Calculated properties

α-quartz SiO<sub>2</sub>(0001) with a geminal silanol density of 9.7 nm⁻², etch step (*O)Si(OH)3 + H2O(g) → *OH + Si(OH)4(g) (H2O breaking the last Si-O back bond, with a neighbouring group of the surface as the proton's relay; once the site has reacted with 1 H2O), computational cell spanning 1.44 nm² in the surface plane
functional: r2SCAN+rVV10
top of the slab's occupied states relative to vacuum at the end of the step, with any evolved gas removed: -8.13 eV
lowest unoccupied energy level of the slab relative to vacuum after the reaction step and removal of any gaseous product: -1.89 eV
outward surface dipole change per cell from before to after the step, with any gas-phase product removed: -0.20 e Å

the gas-phase dissociation TaCl2I → TaCl2 + I
functional: ωB97M-V//ωB97X-D3(BJ)
remark: not checked against measurements; a ground state's spin is unsure
BDE(0 K): 3.28 eV

reaction AlCl3* → AlCl2* + Cl* on Al/Ni-terminated NiAl(110) precovered with 7.5 Cl per nm², 0.94 nm² of surface per periodic cell
functional: r2SCAN+rVV10//rev-vdW-DF2
remark: the same calculation in rev-vdW-DF2 missed its lab check on clean surfaces' barriers; the barrier may be too high, as the path starts above the reactants' lowest state; the saddle has no imaginary mode on a rigid slab; any barrier to entering the layer is left out
E<sub>TS</sub> relative to the gas-phase reactant: 0.21 eV

4H-SiC [P63mc], interstitial C, 4H polytype, charge -1, spin 1/2, about Cs symmetry, nucleus: C with 4 Si at 1.86 to 1.89 Å, 2.79 Å from the atom with the most spin, mean of 2 alike
functional: HSE
carbon-13 contact hyperfine coupling: 16.4 MHz
dipolar ¹³C hyperfine coupling constant T (A∥ = a<sub>iso</sub> + 2T): 2.48 MHz
∫(ρ↑ − ρ↓) dV over the atom's Voronoi cell: 0.024 electrons
site-projected net spin of s character (PAW sphere): 0.003 electrons
spin-up minus spin-down p occupation in the atom's PAW sphere: 0.011 electrons

β-Si<sub>3</sub>N<sub>4</sub>(0001) with 6.0 NH<sub>2</sub> and 6.0 NH per nm², after adsorbing 2.7 HF per nm², reaction HF(g) → HF(surface, split or whole), simulation cell with a 1.50 nm² cross-section parallel to the surface
functional: RPBE//r2SCAN+rVV10
remark: not checked against measurements
average reaction energy from zero to this coverage: -0.93 eV
average ΔE of reaction over the coverage range from 1.3 per nm² to the present coverage: -0.99 eV

the reactant complex of the gas-phase oxidative addition PtCl2(CO) + CH4 → PtH(CH3)Cl2(CO), singlet
functional: ωB97X-D3(BJ)
S − S(separated reactants) at 298 K and 1 bar: -138.4 J/(mol K)
additional inter-reactant Pt–H bond distance: 2.07 Å
Mayer bond order of the additional Pt–H bond between the two reactants: 0.13
total Hirshfeld charge of the reactant 1 fragment: -0.14 e

diamond cubic Si, antimony on a lattice site adjacent to carbon at an interstitial site, charge 0, spin 1/2, about Cs symmetry, nucleus: Si with 3 Si at 2.35 to 2.37 Å and 1 Sb at 2.66 Å, 5.86 Å from the atom with the most spin
functional: HSE
remark: the isotropic part lacks core polarization
²⁹Si A-tensor principal component of least magnitude: -82.7 MHz
²⁹Si hyperfine parameter A<sub>2</sub> (principal values ordered by magnitude): -83.2 MHz
²⁹Si HF tensor principal value A<sub>ii</sub> (largest in magnitude): -115 MHz

insertion NbCl<sub>5</sub>(g) + SiCl<sub>2</sub>(g) → Nb(SiCl<sub>3</sub>)Cl<sub>4</sub>(g)
functional: ωB97X-D3(BJ)
Hirshfeld charge of the niobium atom in the product: 0.61 e
Hirshfeld charge of the silicon atom in the product: 0.18 e

gaseous MoCl4(NCMe)2, NCMe: acetonitrile
functional: ωB97M-V//PBE0-D3(BJ)
E<sub>BS</sub> − E<sub>T</sub> (broken-symmetry singlet vs triplet): 31.8 kJ/mol

wet-etch step in which aqueous OH⁻ breaks the Si-Ge bond of the SiGe cluster model SiF<sub>3</sub>-GeH<sub>3</sub>, plus 3 explicit H2O, etchant conc. 1 M, proceeding associatively
functional: ωB97M-V/SMD//B3LYP-D4
remark: this method missed its lab check; ωB97M-V's barriers for Ge and SiGe are far above those from measured etch rates
contribution of the gas-phase electronic energy to Δ‡G at T = 25 °C: 35.2 kJ/mol
implicit solvation contribution to the free energy barrier at 25 °C: 23.5 kJ/mol
zero-point component ΔE<sub>ZPE</sub> of the Gibbs activation energy at 25 °C: -8.3 kJ/mol
thermal contribution to the activation enthalpy (excluding zero-point energy) at 25 °C: -0.9 kJ/mol
−TΔ‡S (25 °C): 0.9 kJ/mol

L10 GaTi
functional: r2SCAN+SOC
remark: not checked against measurements
Fermi surface area (both spin channels included): 31.0 Å⁻²
average carrier speed at the Fermi level: 5.14 ×10⁵ m/s
density of states at the Fermi level: 0.608 states/(eV atom)

SiH3(NiPr2) adsorbed on bare Ni(111), coverage 1.20 per nm², intact
functional: r2SCAN+rVV10
remark: at best metastable, as a reacted form is lower in r2SCAN+rVV10
net atoms-in-molecules (Bader) charge on the adsorbate: 0.02 e
adsorption-induced work function change: -0.73 eV
absolute value of the Hirshfeld magnetic moment on the adsorbate: 0.04 μ_B

an isolated pair of neutral Zr and Re atoms, lowest electronic state found, the interaction energy over the bare nuclei's repulsion
functional: scalar-relativistic r2SCAN
remark: not checked against measurements; r2SCAN's free Zr atom has a configuration that isn't the lowest in CCSD(T); lacks spin-orbit coupling, which matters here
screening function at r = 1.8 Å: -6.37e-05
screening function at r = 2 Å: -0.000170

FNO on clean Cu(111), coverage 1.14 per nm², reacted: split into F (on Cu) and NO (on Cu), 1 F-N bond opened
functional: r2SCAN+rVV10
Bader net charge of the original adsorbate: -1.27 e
adsorption-induced work function change: 0.33 eV

Al_3 on clean Ta-terminated θ-TaN(0001), without surface reaction
functional: r2SCAN+rVV10
remark: this method missed its lab check; the program warned about an electronic state; the slab's magnetism may be an artefact
energy of the heaped or upright form less the flat-lying form: 2.59 eV

atomic S adsorbed on bare Mo(110), coverage 0.89 per nm²
functional: RPBE
shortest bond length between an S atom of the adsorbate and an Mo atom of the surface: 2.41 Å